Computed values

1. an O vacancy with added 2 F near the interface of SiO2 on Si(001) (model 2), 0.8 Å into the Si from interface 1: DFT (r2SCAN) (remark: one site in one model; not checked against measurements) binding energy (positive if bound) relative to 2 separate atoms of interstitial F 7.2 Å into the Si (Fermi level at the VBM of Si) 3.12 eV, binding energy (positive if bound) relative to 2 separate atoms of interstitial F 7.2 Å into the Si (Fermi level at mid-gap of Si) 3.88 eV, binding energy (positive if bound) relative to 2 separate atoms of interstitial F 7.2 Å into the Si (Fermi level at the CBM of Si) 3.66 eV